{"compound": "gas-phase reaction ZnMeF → ZnMe + F", "method": "a collision-limit estimate on ωB97M(2)//PBE0-D3(BJ)", "remark": "not checked against measurements", "log10 of an upper bound on the high-pressure rate constant in s⁻¹ at 200 °C": -42.4, "log10 of an upper bound on the high-pressure rate constant in s⁻¹ at 300 °C": -32.0, "log10 of an upper bound on the high-pressure rate constant in s⁻¹ at 400 °C": -24.7}
{"compound": "CoSi2", "space_group": "Fm-3m", "system": "Ag(Si) center", "method": "RPBE", "remark": "not checked against measurements", "ΔEf relative to the most stable Ag site (Co-rich limit set by E_f = 0 for a native defect) [eV]": 0.00, "ΔEf relative to the most stable Ag site (Si-rich limit set by E_f = 0 for a native defect) [eV]": 1.35, "ΔEf relative to the most stable Ag site (midpoint chemical potentials) [eV]": 0.67}
{"compound": "MoHCp(CO)3 adsorbed on Mo(110)", "method": "rev-vdW-DF2", "remark": "some starts fell apart, so it may be short-lived", "change in zero-point energy upon adsorption [eV]": -0.08, "q_ads (Bader) [e]": -2.77, "adsorption-induced work function change at a coverage of one adsorbate per 1.75 nm² [eV]": -0.54, "wavenumber of the stiffest harmonic adsorbate mode [cm^-1]": 3159}
{"compound": "amorphous In-Zn-O with In:Zn = 2:1", "system": "O atom (neighbours In at 2.13 Å (which has 6 O), In at 2.13 Å (4 O), In at 2.14 Å (6 O), In at 2.31 Å (6 O); 3.58 Å from the defect) at an O vacancy (charge +1; the missing O was bonded to 4 In; nearest metals In at 2.0 Å, In at 2.3 Å, In at 2.4 Å, In at 2.8 Å and Zn at 3.7 Å)", "method": "DFT-r2SCAN", "remark": "not checked against measurements; a learned potential made the glass; the structure isn't a minimum in HSE06; it may ionize in a larger cell; this form is never the stable one in HSE06", "A_iso(¹⁷O) [MHz]": -40.1, "principal ¹⁷O HFCC (smallest in magnitude) [MHz]": -33.6, "intermediate-magnitude principal value of the ¹⁷O hyperfine tensor [MHz]": -33.8, "¹⁷O hyperfine coupling Azz (largest-magnitude principal value) [MHz]": -52.9}